Crystal & Symmetry & Case & Theory & Expansion normal to the fault [Å] \\
\hline
aluminium antimonide & F-43m & intrinsic-type stacking fault on the (111) plane, at an electron carrier density n_e of 10×10^20 cm^-3 & r²SCAN & 0.009 \\